{"formula": "monoclinic CsLuC2O6", "sg": "C2/c, No. 15", "xc": "MS2", "remark": "doubtful", "directional harmonic mean hole mass ⟨1/mh*⟩⁻¹ [m₀]": 2.709}
{"formula": "rhombohedral InGaO3", "sg": "R3c, No. 161", "case": "+1.8% [1-100]/[11-20] shear strain", "xc": "GGA-PBEsol", "remark": "doubtful", "directional harmonic mean hole mass ⟨1/mh*⟩⁻¹ [m₀]": 1.481}
{"formula": "orthorhombic AuBi4", "sg": "Ccce, No. 68", "xc": "LDA", "volume [Å³ per atom]": 28.7}
{"formula": "Na2Pd3Se4", "sg": "Fddd", "xc": "PET-OMAD-S (machine-learned potential)", "remark": "without LO-TO splitting", "highest Γ-point phonon frequency [1/cm]": 267}